Calculated properties

PBEsol gives zirconium(IV) sulfide in P21/c (+1.5% uniaxial strain along [001]) an orientationally averaged effective hole mass (harmonic average) of 0.425 m₀, an energy relative to the unstrained structure of 0.845 meV/atom and a uniaxial stress (+ tensile, − compressive) of 1.017 GPa.